Calculated properties

Within HSE06 on r2SCAN geometries, an O atom (bonded to 3 In and 1 Zn at 2.02 to 2.20 Å) in amorphous In-Zn oxide (In:Zn = 1:1) (defect-free, quenched sample 4) (remark: such values missed their lab check; a learned potential made the glass) is found to have a quadrupole coupling C_Q of ¹⁷O of -1.48 MHz. An O atom (neighbours Ga at 1.82 Å (which has 4 O), Ga at 1.83 Å (4 O); 3.11 Å from the defect) at an O vacancy (charge 0; the missing O was bonded to 2 In, 1 Ga and 1 Zn; nearest metals Ga at 2.0 Å, Zn at 2.5 Å, In at 2.6 Å, In at 2.9 Å and Zn at 3.3 Å) in low-density a-InGaZnO4 model with ρ = 4.75 g·cm⁻³ was studied in HSE06 on r2SCAN geometries (remark: such values missed their lab check; a learned potential made the glass), where its quadrupole coupling C_Q of ¹⁷O equals -5.91 MHz and its field-gradient asymmetry η equals 0.55.